Formula & Case & Theory & Remark & Smallest bond length d(Si–H) [Å] & Maximum bond distance r$_{max}$(Si–H) [Å] & Smallest bond length d(Si–Cl) [Å] & Maximum bond distance r$_{max}$(Si–Cl) [Å] & Adsorbate–substrate bond distance d(Si–O) [Å] & Vertical distance above the highest heavy atom of the adsorbate-free surface [Å] \\
\hline
hydroxylated anatase TiO2(001), with 4.7 terminal OH per nm² & Si atom (bonded to 2 H and 2 Cl, and to O of the surface) of intact adsorbed SiH2Cl2, coverage 0.78 per nm² & r²SCAN+rVV10 & the real surface's full reconstruction is left out; partly dissociated, with a bond stretched by over 18% & 1.47 & 1.54 & 2.07 & 2.51 & 1.65 & 0.7 \\